First-principles data

[r2SCAN] sodium arsenide Na3As (P6_3/mmc): bulk elastic modulus = 25 GPa; vs lab value: bulk modulus 24.5 GPa (α)